Calculated properties

Mg4Se2I3Br in Cm / r²SCAN+D3(BJ) / unit-cell edge length a: 21.16 Å / length of lattice vector b: 3.971 Å / lattice parameter c: 6.863 Å / ρ: 4.357 g/cm^3 / average nearest-neighbour interatomic distance: 2.771 Å / lattice parameter β (conventional cell): 108.9 °
ordered NbW0.5Mo0.5 in Fm-3m / DFT (PBEsol) / unit-cell edge length a: 6.399 Å / ρ: 11.80 g/cm^3 / average nearest-neighbour interatomic distance: 2.771 Å
Ru2CuAl6 in C2/c / r2SCAN meta-GGA / unit-cell edge length a: 7.152 Å / length of lattice vector b: 12.36 Å / lattice parameter c: 7.102 Å / ρ: 4.802 g/cm^3 / average nearest-neighbour interatomic distance: 2.508 Å / lattice parameter β (conventional cell): 109.5 °
Ir8Ni3 in C2/m, under uniaxial strain of +0.75% in the [001] direction / r2SCAN meta-GGA / unit-cell edge length a: 8.439 Å / length of lattice vector b: 3.727 Å / lattice parameter c: 9.694 Å / ρ: 19.31 g/cm^3 / average nearest-neighbour interatomic distance: 2.644 Å / minimum first-shell distance around Ni: 2.642 Å